Simulation summary

cubic PtCu2 (space group Fm-3m), on the lattice of PtAl2; TM; density of states within about 0.2 eV of the Fermi level: 0.449 states/eV per atom; mean Fermi velocity: 3.368 10⁵ m/s
TaNbGe (space group Fmmm); r2SCAN+SOC; density of states within about 0.2 eV of the Fermi level: 0.563 states/eV per atom